Computed values

At the r2SCAN on HSE06 geometries level, Sc incorporated on the Hf sublattice neighboring C incorporated on the O sublattice in monoclinic HfO<sub>2</sub> [P2<sub>1</sub>/c, #14] (charge +2, spin 1/2, on the O site with 3 Hf at a mean 2.08 Å, about C1 symmetry, nucleus: Hf with 6 O at 2.07 to 2.20 Å and 1 C at 2.29 Å, 2.29 Å from the atom with the most spin) (remark: the isotropic part lacks core polarization) shows an isotropic ¹⁷⁷Hf hyperfine coupling a of 35.1 MHz and an axial ¹⁷⁷Hf hyperfine coupling b (A∥ = a + 2b) of 11.3 MHz.